m-hafnium(IV) oxide, (Nb_Hf–Si_Hf) defect complex, net magnetization 1 μB (q = +2), 0 μB (q = +1) | HSE06 hybrid DFT (remark: the same atoms are lower as another defect; the host also self-traps holes; such barriers missed their lab check, and real ones can be far lower) | classical hole trapping barrier from configuration-coordinate potential energy curves, defect charge +1 before capture 0.12 eV
diamond cubic elemental silicon in No. 227, (N_Si–Sn_Si) defect complex, net magnetization 0 μB (q = +1), 1 μB (q = 0) | HISS (remark: such barriers missed their lab check, and real ones can be far lower) | classical hole trapping barrier from configuration-coordinate potential energy curves, defect charge 0 before capture 0.67 eV | Marcus barrier for hole capture in charge state 0 0.23 eV